aqueous H<sub>3</sub>PO<sub>4</sub> etching of the Si–O bond of Si(OH)<sub>3</sub>-OCH<sub>3</sub> (cluster model of deposited SiO<sub>2</sub>), 3 additional explicit water molecules, 1 M etchant, associative mechanism by r2SCAN-D4/SMD//B3LYP-D4 (remark: this method missed its lab check; the change with temperature is unreliable) → lg(k/s⁻¹) per bond from Eyring theory at 80 °C and c(etchant) = 1 mol/L 3.0, lg(k/s⁻¹) per bond from Eyring theory at 160 °C and c(etchant) = 1 mol/L 2.7
a-In–Ga–Zn–O with cation ratio In:Ga:Zn = 1:2:1, Ga atom (with a share of the trapped electrons; neighbours O at 1.88, 1.89 and 1.92 Å; nearest metal Zn at 2.35 Å; 3.81 Å from the defect) at interstitial H (charge -1; as a hydroxyl; nearest metals Ga at 2.2 Å, Zn at 2.4 Å, Zn at 2.5 Å, Ga at 2.5 Å and Zn at 2.6 Å) by LAK ΔSCF on r2SCAN geometries (remark: not checked against measurements; a learned potential made the glass; metals trap two of the electrons, and in HSE06 such forms are almost never as stable as charge +1; includes a lasting rearrangement of the glass; without the cell's charged background, about 0.2 eV higher per unit of positive charge) → Ga 2p binding energy relative to the average for gallium in the defect-free film -1.23 eV
the aqueous conversion of [VOF(OH)2(H2O)]⁻ (distorted trigonal bipyramidal, doublet) to [VOF(OH)2]⁻ (tetrahedral, doublet), balanced by liquid water by LC-ωPBE-D3(BJ)/SMD//B3LYP-D4 with no outer waters (remark: not checked against measurements) → ΔG°(25 °C) 11.4 kJ mol⁻¹
AlN (P63mc) with O on 1.39% of the N sites (6.7×10²⁰ cm⁻³), periodic array of neutral dopants, at the undoped r2SCAN lattice, no spin-orbit coupling by TASK on r2SCAN geometries (remark: the same calculation in HSE06 missed its lab check) → theoretical ΔE<sub>g</sub> (undoped host, same electron density, jellium background) -0.030 eV